At the r2SCAN on HSE06 geometries level, magnesium-site lithium adjacent to magnesium-site sodium in MgO (magnesium oxide) (charge -1, spin 1/2, about Cs symmetry, nucleus: Na with 6 O at 2.20 to 2.26 Å, part of the defect, 2.26 Å from the atom with the most spin) (remark: HSE06, which gave the structure, may spread the hole too far) shows a quadrupole coupling eQVzz/h of ²³Na of 1.68 MHz and a net spin on the atom (in its Voronoi cell) of 0.000 electrons.
According to PBEsol on HSE06 geometries, Hf on Si's site next to interstitial Na in alpha-quartz SiO2 (P3221) (charge 0, spin 1/2, about C1 symmetry, nucleus: Na with 6 O at 2.12 to 2.47 Å, part of the defect, 3.2 Å from the atom with the most spin) (remark: this charge is never the stable one) has a quadrupole coupling eQVzz/h of ²³Na of -5.08 MHz and a net spin on the atom (in its Voronoi cell) of 0.010 electrons.